DFT results

Calculations on Os(0001) on TaC(110) (rock salt structure) with r2SCAN+rVV10 yield a contact angle of 63.2 degrees and a spacing of 2.09 Å.
With r2SCAN+rVV10, we obtain for K(110) on TaN(001) (rock salt structure) a contact angle of 0 degrees and a spacing of 2.78 Å.